Formula  Symmetry  Functional  Calculated E_gap [eV]
TaSn8Hf7F48  I4/mmm, No. 139  r2SCAN0  3.57